Simulation summary

DFT (PBEsol) gives Ca2MgCu2 [Immm] a Debye temperature from elastic wave velocities of 280.3 K.
HSE03 gives pyrite-type MgSe2 [Pa-3, #205] a theoretical band gap E_g of 2.5 eV.